Calculated properties

Calculations on orthorhombic TiIrSi (Pnma) (face: (1 0 0), rich: Si) with r²SCAN yield a surface energy of the most stable (100) termination in the Si-rich limit of 1.50 J m-2 and a WF of the (100) termination with the lowest surface energy at the Si-rich chemical potential limit of 4.95 eV.